DFT results

- Hf3ZrS2Se6 [Pm], sheet, 2 layers: TPSS electron affinity 5.13 eV